Calculated properties

Within PBEsol, Na2PbHfSe4 in P2/m, monoclinic is found to have a mean distance from the Na site to its 6 nearest neighbours of 3.030 Å. Within HSE06, Na5AuCl4 in C2/m, monoclinic is found to have a mean distance from the Na site to its 6 nearest neighbours of 2.873 Å.